First-principles data

Be₃Mn (1 1 1) surface [Pm-3m], 9.3 Å film by GGA-PBEsol → density of states within about 0.2 eV of the Fermi energy 0.450 states/eV per atom, DOS spin polarization near E_F -1.28 %, largest atomic spin magnetic moment 0.376 μB
CuGaTe₂ (copper gallium telluride) [R-3m], (11-20)-oriented surface, 4.0 Å film by rSCAN → EA 3.93 eV
Bi₂BrCl₅, 2D sheet by HSE06@PBE → calculated energy band gap 4.23 eV
TaNbAsP [Imm2] by LDA (remark: doubtful: it includes the strain energy of another functional's geometry) → formation energy from the elements -0.87 eV atom⁻¹
PbBrI [R3m], 2D sheet, 1 layer by rev-vdW-DF2 → cleavage energy 0.18 J/m^2
Cd₆Te₅Se [P31m] by PET-OMat-S (machine-learned potential) → formation energy from the elements -0.48 eV atom⁻¹
Ga₃P₂As [Cm] by LDA → calculated largest spacing between adjacent energy levels near the Fermi level 0.972 eV, calculated energy separation between the highest filled and lowest empty states 0.972 eV
MgZnBr₄ [C2/m] by PBE+D3(BJ) (remark: doubtful) → orientationally averaged effective hole mass (harmonic average) 1.074 m0
HfSeS [P3m1], 2D sheet, 1 layer by LAK → EA 4.86 eV
YNbN₂S (11-20) surface [P-6m2], 3.6 Å film by HSE06@PBE → calculated energy band gap 2.54 eV
MgZnHf2O6 [R3], neutral Mg vacancy, 40-atom cell by GGA-PBE → net spin magnetisation per cell 2 μB, largest atomic spin magnetic moment 0.279 μB
MgCuO₂ (1 0 0) surface [Pmn2₁], 6.6 Å film by GGA-PBEsol → γ_surf 0.94 J/m^2